First-principles data

According to DFT-r2SCAN, the MgTeO4 (010) surface (space group P21/c) has a surface energy of 1.20 J/m².
According to DFT-r2SCAN, the (110) surface of TiRh (space group P4/mmm) has a surface energy of 2.09 J/m².